crystal & space group & theory & average volume per atom [Å³ per atom] \\
\hline
SnGeO$_{4}$ & Cmmm & r2SCAN meta-GGA & 10.7 \\
ReSSe & P6$_{3}$mc & PBE+D3(BJ) & 17.9 \\